Simulation summary

At the r2SCAN level, the (001) surface of Co$_{2}$Pt$_{2}$Ni$_{3}$ [I4/mmm] (12.2 Å thick film) shows a density of states N(E) averaged over approximately E$_{F}$ ± 0.2 eV of 0.968 states/eV per atom, a spin polarization near the Fermi level of -56.51 % and a highest spin magnetic moment among all atomic sites of 2.028 Bohr magnetons. At the HSE06 level, the (100) surface of Pd2Cu2Sn [C2/m] (12.6 Å film) shows a density of states N(E) averaged over approximately E$_{F}$ ± 0.2 eV of 0.314 states/eV per atom. At the LDA level, Sc5Al3 [P4/mmm] shows a density of states N(E) averaged over approximately E$_{F}$ ± 0.2 eV of 0.889 states/eV per atom. According to BEEF-vdW, the (100) surface of Fe2TlS2 [I4/mmm] (3.6 Å film) (remark: doubtful) has a density of states N(E) averaged over approximately E$_{F}$ ± 0.2 eV of 0.855 states/eV per atom. According to PBEsol, Sn$_{3}$Ge$_{2}$Si [Cm] has a density of states N(E) averaged over approximately E$_{F}$ ± 0.2 eV of 0.020 states/eV per atom. At the BEEF-vdW level, the (110) surface of AuSb [Fm$\bar{3}$m] (4.0 Å thick film) shows a density of states N(E) averaged over approximately E$_{F}$ ± 0.2 eV of 0.786 states/eV per atom. At the r2SCAN level, the (100) surface of LaRh$_{2}$P$_{2}$ [P4/nmm] (8.3 Å thick film) shows a density of states N(E) averaged over approximately E$_{F}$ ± 0.2 eV of 0.380 states/eV per atom. At the PBEsol level, a (100) film of SrAg2GaS4 (about 10 Å thick (on the ordered crystal's own axes), with Se for the outermost S) shows a density of states N(E) averaged over approximately E$_{F}$ ± 0.2 eV of 0.444 states/eV per atom. At the r2SCAN level, a slab model of the (10$\bar{1}$0) surface of MgLaPd$_{2}$Ge$_{2}$ (ca. 8 Å thick, in the ordered crystal's own setting, outermost Pd sites occupied by Ag) (remark: doubtful) shows a density of states N(E) averaged over approximately E$_{F}$ ± 0.2 eV of 0.586 states/eV per atom. At the r2SCAN level, a slab model of the (110) surface of MgZrNi$_{2}$ (approximately 9 Å thick, with In on the outermost Mg sites) shows a density of states N(E) averaged over approximately E$_{F}$ ± 0.2 eV of 0.619 states/eV per atom. At the PBEsol level, the (111) surface of L12 Cu$_{3}$Zn (6.3 Å thick film) (remark: doubtful: the k-mesh, or the interpolation on it, may be too coarse) shows a density of states N(E) averaged over approximately E$_{F}$ ± 0.2 eV of 0.380 states/eV per atom. According to r2SCAN+rVV10, the (110) surface of Pd$_{4}$NiIn$_{5}$ [P4/mmm] (4.5 Å thick film) has a density of states N(E) averaged over approximately E$_{F}$ ± 0.2 eV of 0.490 states/eV per atom. According to r2SCAN, the (010) surface of Hf$_{5}$Zr$_{2}$N$_{2}$ [C2/m] (4.4 Å thick film) has a density of states N(E) averaged over approximately E$_{F}$ ± 0.2 eV of 0.534 states/eV per atom. At the LDA level, RhAuCu$_{2}$ [P4/mmm] shows a density of states N(E) averaged over approximately E$_{F}$ ± 0.2 eV of 1.034 states/eV per atom, a mean Fermi speed of 2.956 10⁵ m/s, a c$_{11}$ of 261.7 GPa, a c$_{12}$ of 168.1 GPa, a c$_{13}$ of 210.6 GPa and a c$_{33}$ of 203.4 GPa. According to HSE06, the (100) surface of ScZr2Zn5 [I4/mmm] (4.4 Å film) has a density of states N(E) averaged over approximately E$_{F}$ ± 0.2 eV of 0.699 states/eV per atom. According to r2SCAN, the (100) surface of Ti$_{2}$NbZn [I4/mmm] (5.9 Å thick film) has a density of states N(E) averaged over approximately E$_{F}$ ± 0.2 eV of 1.193 states/eV per atom. According to MS-B86bl, the (311) surface of L12 YbAl$_{3}$ (7.6 Å thick film) has a density of states N(E) averaged over approximately E$_{F}$ ± 0.2 eV of 0.409 states/eV per atom. According to HSE12s, the (100) surface of LaAg$_{2}$Al$_{2}$ [I4/mmm] (6.7 Å thick film) has a density of states N(E) averaged over approximately E$_{F}$ ± 0.2 eV of 0.623 states/eV per atom. At the HSE12s level, the (100) surface of IrRh$_{2}$Co$_{4}$ [C2/m] (4.2 Å thick film) shows a density of states N(E) averaged over approximately E$_{F}$ ± 0.2 eV of 0.382 states/eV per atom, a spin polarization near the Fermi level of -14.29 % and a highest spin magnetic moment among all atomic sites of 2.513 Bohr magnetons. According to HSE06, the (100) surface of Au$_{5}$Ag$_{2}$Al [Pbam] (11.2 Å thick film) (remark: doubtful) has a density of states N(E) averaged over approximately E$_{F}$ ± 0.2 eV of 0.224 states/eV per atom. At the LDA level, the (001) surface of CoAl12 [Im-3] (3.7 Å film) (remark: doubtful: the k-mesh, or the interpolation on it, may be too coarse) shows a density of states N(E) averaged over approximately E$_{F}$ ± 0.2 eV of 0.549 states/eV per atom. At the PBEsol+D3 level, the (100) surface of Au$_{4}$Ag$_{3}$In$_{2}$ [C2/m] (8.8 Å thick film) (remark: doubtful) shows a density of states N(E) averaged over approximately E$_{F}$ ± 0.2 eV of 0.313 states/eV per atom. According to HSE06+D3(BJ), a free-standing 2D crystal of WReS$_{3}$Se [Cm] (2 layers thick) has a density of states N(E) averaged over approximately E$_{F}$ ± 0.2 eV of 0.345 states/eV per atom. According to LDA, VMoC [P3m1] has a density of states N(E) averaged over approximately E$_{F}$ ± 0.2 eV of 0.495 states/eV per atom and a mean Fermi speed of 4.576 10⁵ m/s. At the r2SCAN+rVV10 level, ScMoC$_{2}$ [P6$_{3}$/mmc] shows a density of states N(E) averaged over approximately E$_{F}$ ± 0.2 eV of 0.626 states/eV per atom. At the r2SCAN level, HfTiTe$_{4}$ [P2/m] shows a density of states N(E) averaged over approximately E$_{F}$ ± 0.2 eV of 0.323 states/eV per atom. According to r2SCAN, the (100) surface of LaCuRhGe$_{2}$ [I$\bar{4}$m2] (4.2 Å thick film) has a density of states N(E) averaged over approximately E$_{F}$ ± 0.2 eV of 0.435 states/eV per atom. At the r2SCAN+SOC level, the (100) surface of MgLaRhSi$_{2}$ [I$\bar{4}$m2] (8.2 Å thick film) shows a density of states N(E) averaged over approximately E$_{F}$ ± 0.2 eV of 0.615 states/eV per atom. According to r2SCAN+rVV10, the (001) surface of VPt$_{3}$ [P2$_{1}$/m] (8.9 Å thick film) (remark: doubtful) has a density of states N(E) averaged over approximately E$_{F}$ ± 0.2 eV of 0.876 states/eV per atom, a spin polarization near the Fermi level of 21.41 % and a highest spin magnetic moment among all atomic sites of 1.583 Bohr magnetons. According to r2SCAN, the (10$\bar{1}$0) surface of Ni$_{5}$Al [P$\bar{6}$2m] (7.4 Å thick film) has a density of states N(E) averaged over approximately E$_{F}$ ± 0.2 eV of 0.968 states/eV per atom, a spin polarization near the Fermi level of -51.53 % and a highest spin magnetic moment among all atomic sites of 0.697 Bohr magnetons. At the rev-vdW-DF2 level, a slab model of the (100) surface of Ti$_{2}$RuSi$_{2}$ (film thickness ~9 Å, plane indexed on the ordered lattice) shows a density of states N(E) averaged over approximately E$_{F}$ ± 0.2 eV of 0.710 states/eV per atom. According to HSEsol, Ca4Ag2ZnGa [R-3m] has a density of states N(E) averaged over approximately E$_{F}$ ± 0.2 eV of 0.429 states/eV per atom.